Simulation summary

Am6TeO12 (R-3, No. 148)
functional: r2SCAN meta-GGA
other spins edge below the valence band top: 3.00 eV
other spins edge above the conduction band bottom: 0.74 eV

Mg14ZnCrO16 (Pmmm)
functional: r²SCAN+U
other spins edge below the valence band top: 3.32 eV
other spins edge above the conduction band bottom: 0.53 eV

Cs2TlTiCl6 (P-1, No. 2)
functional: r²SCAN+U+rVV10
other spins edge below the valence band top: 1.10 eV
other spins edge above the conduction band bottom: 0.64 eV

SrUF6 (Fm-3m, No. 225)
functional: r²SCAN+U
other spins edge below the valence band top: 4.12 eV
other spins edge above the conduction band bottom: 0.63 eV

NaLi2PuCl6 (R3, No. 146)
functional: r²SCAN+U
other spins edge below the valence band top: 1.73 eV
other spins edge above the conduction band bottom: 1.67 eV

Cs2LiTiF6 (C2/m, No. 12)
functional: r²SCAN+U
other spins edge below the valence band top: 4.56 eV
other spins edge above the conduction band bottom: 0.64 eV

C30H30CoN4O10 (P-1)
functional: r²SCAN+rVV10
other spins edge below the valence band top: 0.30 eV
other spins edge above the conduction band bottom: 0.19 eV

Ac2MgFeO6 (C2/m, No. 12)
functional: r²SCAN+U
other spins edge below the valence band top: 0.69 eV
other spins edge above the conduction band bottom: 1.38 eV

MgVP2O7 (P-1, No. 2)
functional: r²SCAN+U
other spins edge below the valence band top: 3.19 eV
other spins edge above the conduction band bottom: 0.20 eV

MgV4O8 (Pm, No. 6)
functional: r²SCAN+U
other spins edge below the valence band top: 2.38 eV
other spins edge above the conduction band bottom: 1.09 eV

LaCeI5 (P21/m, No. 11)
functional: r²SCAN+rVV10
other spins edge below the valence band top: 2.16 eV
other spins edge above the conduction band bottom: 0.12 eV

titanium monoxide (P1, No. 1)
functional: r²SCAN+U
other spins edge below the valence band top: 0.33 eV
other spins edge above the conduction band bottom: 0.23 eV

Fr3Fe2Br8 (Cm, No. 8)
functional: r²SCAN+U+rVV10
other spins edge below the valence band top: 0.60 eV
other spins edge above the conduction band bottom: 2.90 eV

CsKPaCl6 (P-31c, No. 163)
functional: r²SCAN+rVV10
other spins edge below the valence band top: 3.00 eV
other spins edge above the conduction band bottom: 0.37 eV

Tl2NpF6 (P42/mnm, No. 136)
functional: r²SCAN+U
other spins edge below the valence band top: 1.15 eV
other spins edge above the conduction band bottom: 0.25 eV

C10H8AgCuN5O8 (P-1, No. 2)
functional: r²SCAN+rVV10
other spins edge below the valence band top: 0.21 eV
other spins edge above the conduction band bottom: 0.20 eV

Mg2Ti4O9 (P-3c1, No. 165)
functional: r²SCAN+U
other spins edge below the valence band top: 3.43 eV
other spins edge above the conduction band bottom: 0.29 eV

CsTl2MoBr6 (P21/c, No. 14)
functional: r²SCAN+U+rVV10
other spins edge below the valence band top: 0.40 eV
other spins edge above the conduction band bottom: 0.54 eV

monoclinic lithium hexafluorotitanate(III)
functional: r²SCAN+U
other spins edge below the valence band top: 4.40 eV
other spins edge above the conduction band bottom: 0.68 eV

CoTa2F12 (P-1, No. 2)
functional: r²SCAN+U+rVV10
other spins edge below the valence band top: 1.06 eV
other spins edge above the conduction band bottom: 0.63 eV

NaCeSn2Cl8 (P-1, No. 2)
functional: r²SCAN+U
other spins edge below the valence band top: 0.59 eV
other spins edge above the conduction band bottom: 0.80 eV

BaRhF6 (R-3m)
functional: r2SCAN meta-GGA
other spins edge below the valence band top: 0.34 eV
other spins edge above the conduction band bottom: 2.16 eV

Fe(BC4N4)2·2H2O (I-42d)
functional: r²SCAN+rVV10
other spins edge below the valence band top: 1.57 eV
other spins edge above the conduction band bottom: 1.15 eV

Na2LaHgF8 (P-1, No. 2)
functional: r2SCAN meta-GGA
other spins edge below the valence band top: 0.19 eV
other spins edge above the conduction band bottom: 3.75 eV